Simulation summary

Formula; System; Method; Remark; Segregation energy from an interstitial site in bulk Al3Sc (negative if bound) (most stable site) [eV]
interstitial B at the Σ3 (112)[1-10] symmetric tilt grain boundary in L12 Al3Sc; one solute atom per 1.64 nm²; DFT-PBEsol; not checked against measurements; -1.16
interstitial C at the metastable form of the coincidence interface of Al3Sc(111) with N-terminated wurtzite AlN(000-1); one solute atom per 1.16 nm², matched at 4:13 surface cells, rotated by 13.9°, AlN strained by 3.2% and 3.2%; RPBE; "not checked against measurements; an idealized interface, with no sites tried inside the AlN; the clean interface may be only metastable"; -1.44